Formula & Space group & System & Functional & Dilatation ΔV/V [%] \\
\hline
beta-Sn & I41/amd & at 8 GPa & PBEsol & -10.32 \\